First-principles data

TASK run on O vacancy with 2 Al substituting for 2 neighboring Hf near the a-HfO2/a-In2O3 interface, 0.0 angstroms inside the HfO2 (amorphous) from interface 1 (remark: one site in one model; a metastable level in HSE06; the defect moves or rebonds away from this site; a nearby site is lower; a lower state of another sort isn't counted; the same calculation in HSE06 missed its lab check) finished: (+1/0) charge transition level above the a-In2O3 VBM = 0.55 eV